When Au substituting for Sn in cassiterite (stannic oxide) (charge state +1) is calculated with HSE06, the gold–oxygen distance for the 6 closest oxygen neighbors is 2.00 Å and the Au–O bond-stretching force constant (6 nearest O neighbours) is 13.2 eV/Å². When Au substituting for Al in α-aluminum oxide (space group R-3c, No. 167) (q = -2, Au displaced from the lattice site after relaxation) is calculated with r²SCAN, the distance r(Au–O) to the 3 nearest O atoms adjacent to Au or to its site before relaxation is 2.08 Å, the Au–O stretching force constant for the 3 nearest O atoms among the neighbors of Au and of its initial site is 10.6 eV/Å², the interatomic distance between Au and the 4th through 6th closest of the oxygen atoms adjacent to it or to its unrelaxed position is 2.66 Å and the Au–O stretching force constant for the 4th to 6th nearest O among the neighbors of Au and of its initial site is 2.3 eV/Å².